Calculated properties

crystal  system  functional  remark  energy of the transition state less that on the clean surface, both relative to the gas [eV]
Si₂H₆* → SiH₃SiH₂* + H* on Ni/Si-terminated NiSi(111) with 0.6 iPr-dad per nm²  1.54 nm² cell, iPr-dad: 1,4-diisopropyl-1,4-diazabutadiene  r2SCAN+rVV10//rev-vdW-DF2  the same calculation in rev-vdW-DF2 missed its lab check on clean surfaces' barriers; the clean surface's value is doubtful; the clean surface's cell may differ in width  0.10
reaction MoO2Cl2* + Si* → MoO2Cl* + SiCl* on Si-terminated Mo3Si(110) precovered with 11.8 O per nm²  1.35 nm² cell  r2SCAN+rVV10//rev-vdW-DF2  the same calculation in rev-vdW-DF2 missed its lab check on clean surfaces' barriers; the layer has a lower arrangement that the search missed; the barrier may be too high, as the path starts above the reactants' lowest state; the surface itself rearranges; the layer rearranges into a higher form than its reference, and a lower one may exist  5.18
reaction MoH2Cp2* → MoH2(cyclo[CCHCHCHCH])(Cp)* + H* on Si-terminated tetragonal MoSi2(112) precovered with 3.0 (Cp) per nm²  1.65 nm² cell  rev-vdW-DF2  this method missed its lab check on clean surfaces' barriers; the search may have missed a lower arrangement of the layer; it binds differently on the clean surface  0.40
elementary step Rh(acac)(CO)₂(ads) → Rh(acac)(CO)(ads) + CO(ads) on NH-precovered Rh(211) (7.9 NH/nm²)  1.78 nm² cell, acac: acetylacetonate  optB88-vdW//rev-vdW-DF2  the same calculation in rev-vdW-DF2 missed its lab check on clean surfaces' barriers; the barrier may be too high, as the path starts above the reactants' lowest state; the layer rearranges into a higher form than its reference, and a lower one may exist; it binds differently on the clean surface  2.37
reaction Si3H8* → SiH3SiHSiH3* + H* on Si-terminated C54-TiSi2(111) precovered with 3.9 (Cp) per nm²  1.82 nm² cell  r2SCAN+rVV10//rev-vdW-DF2  the same calculation in rev-vdW-DF2 missed its lab check on clean surfaces' barriers; the layer has a lower arrangement that the search missed; the surface itself rearranges; the layer rearranges into a higher form than its reference, and a lower one may exist; the barrier may be too low, as DFT didn't follow the whole path; the clean surface was searched harder than the layer; it binds differently on the clean surface; the clean surface's cell may differ in width; the clean surface's value is doubtful  2.49
H loss from adsorbed CH₃CH₂OH to give CH₂CH₂OH* and H* on Ir(111) after preadsorption of 1.9 C5H5 per nm²  1.61 nm² cell  r2SCAN+rVV10//rev-vdW-DF2  the same calculation in rev-vdW-DF2 missed its lab check on clean surfaces' barriers; the layer has a lower arrangement that the search missed; it binds differently on the clean surface; the clean surface's cell may differ in width  0.34
HCOOH* → HCOO* + H* on Ru(0001) with 0.6 p-cymene molecules per nm² preadsorbed  1.59 nm² cell, cymene: p-cymene  RPBE//rev-vdW-DF2  the clean surface's cell may differ in width  0.05
elementary step Mo((CH₃)₃CN)2(N(CH₃)₂)2(ads) → Mo(CH₃C(CH₂)(CH₃)N)((CH₃)₃CN)(N(CH₃)₂)2(ads) + H(ads) on CO-precovered Mo(110) (9.1 CO nm⁻²)  1.75 nm² cell  r2SCAN+rVV10//rev-vdW-DF2  the same calculation in rev-vdW-DF2 missed its lab check on clean surfaces' barriers; the barrier may be far too high, as the path may not begin at the reactant's lowest pose; it binds differently on the clean surface  4.60
Langmuir–Hinshelwood step NbCl₅* + Si* → NbCl₄* + SiCl* on Si-precovered (13.7 Si per nm²), Si-terminated NbSi₂(101̄2)  1.53 nm² cell  optB88-vdW//rev-vdW-DF2  the same calculation in rev-vdW-DF2 missed its lab check on clean surfaces' barriers; the layer has a lower arrangement that the search missed; the clean surface was searched harder than the layer  0.51
the reaction Ta(CH3)3Cl2* → Ta(CH3)2Cl2* + CH3* on Al-terminated Al3Ta(110) precovered with 3.6 CH3CH(CH2)CH3 per nm²  1.4 nm² cell  RPBE//rev-vdW-DF2  it binds differently on the clean surface; DFT didn't follow the whole path; the clean surface's value is doubtful  1.42
dissociation of adsorbed TiF₄ into TiF₃* and F* on Al-terminated Al₃Ti(110) bearing 5.7 C₂H₅ per nm²  1.4 nm² cell  r2SCAN+rVV10//rev-vdW-DF2  the same calculation in rev-vdW-DF2 missed its lab check on clean surfaces' barriers; the barrier may be too high, as the path starts above the reactants' lowest state; the saddle has no imaginary mode on a rigid slab; the layer rearranges into a higher form than its reference, and a lower one may exist  1.03
reaction RuCl2(CO)3* → RuCl2(CO)2* + CO* on Ru/Si-terminated CsCl-type RuSi(110) precovered with 4.1 I per nm²  0.97 nm² cell  RPBE//rev-vdW-DF2  it binds differently on the clean surface  3.37